Simulation summary

Ca2YRe2Co2Si4 [I-4m2, #119]
functional: r²SCAN
density ρ: 6.45 g cm⁻³
cohesive energy: 5.15 eV/atom
electronic DOS g(E_F): 0.577 per eV per atom

TaMo2Ga2B4 [Pmma, #51], neutral V_Ga, Ga-rich regime
functional: r²SCAN
energy of formation: 0.1 eV

AlVO4 [I-43d, #220]
functional: HSE
calculated energy band gap: 5.2 eV

Hf5As4 [I4/m, #87]
functional: r²SCAN
bulk modulus: 99 GPa

(310)-oriented Nb4N5 surface [I4/m, #87]
functional: r²SCAN
work function: 3.3 eV

VW4Ge [I4/mmm, #139]
functional: r²SCAN
net spin moment: 0.0 μ_B/atom

MnSi2O5 [C2/c]
functional: r²SCAN+U
density ρ: 4.08 g cm⁻³
energy above the convex hull of competing phases: 73 meV per atom

LaOs2B2 [P6222, #180]
functional: r²SCAN+rVV10
shear modulus G: 40 GPa
modulus of elasticity: 112 GPa

BaCaPd4Si4 [P4/nmm]
functional: r²SCAN
calculated energy band gap: 0.0 eV

orthorhombic SrHfO3 [Pnma, #62]
functional: r²SCAN
self-trapped hole (STH) binding energy: 0.56 eV
energy of the self-trapped hole level above the valence band maximum: 1.62 eV

CsLiO [Cmce, #64]
functional: HSE
formation enthalpy: -1.4 eV/atom

PdAlF7 [C2221]
functional: r²SCAN
density ρ: 4.38 g cm⁻³
energy above the convex hull of competing phases: 64 meV per atom
cohesive energy: 3.95 eV/atom

Fe6AlSn [P4/mmm, #123]
functional: r²SCAN
shear modulus G: 39 GPa
modulus of elasticity: 107 GPa

Sc7ZrV7O29(CO3) [Cm, #8]
functional: HSE
density ρ: 3.84 g cm⁻³

α-Bi2O3 [P21/c]
functional: HSE
net spin moment: 0.0 μ_B/atom

Sr2RuO5 [Pnma, #62]
functional: r²SCAN
crystal elongation from the Wulff construction: 1.34
flatness of the crystal's equilibrium form: 1.01
percentage of total facet area from the dominant form in the equilibrium morphology: 44 %
average surface energy of the equilibrium crystal shape: 0.64 J m-2
formation energy at a particle size of 5 nm: -2.091 eV/atom
particle sphericity from the Wulff construction: 0.90

Na2PbS2 [C2/c, #15]
functional: HSE
calculated direct band gap: 2.84 eV
calculated band gap including spin-orbit coupling: 2.29 eV

MgAs2O6 [P-31m, #162], F_i
functional: r²SCAN, against HSE06's band edges
donor ionisation energy (E_C − E_D): 2.46 eV
acceptor ionization energy: 2.83 eV
ionisation energy of the defect's deepest level with respect to the closer band edge: 2.46 eV

CoIr2Zn [Fm-3m, #225]
functional: r²SCAN
formation enthalpy: 0.0 eV/atom

(30-32)-oriented Al2TeO6 surface [P321, #150]
functional: r²SCAN
surface energy: 1.6 J m-2

Co2Sn13 [P-1, #2]
functional: r²SCAN
net spin moment: 0.0 μ_B/atom

NaBa3CaB3N6 [R-3m, #166]
functional: HSE
calculated energy band gap: 3.4 eV

K2PbO2 [P-1], F on O's site
functional: the study of a defect (r²SCAN, against HSE06's band edges, with one trapped carrier's self-interaction removed)
defect formation energy at mid-gap under the most favorable growth conditions: 0.68 eV

Nb3Pt3Au2 [P42/n]
functional: r²SCAN
formation enthalpy: -0.4 eV/atom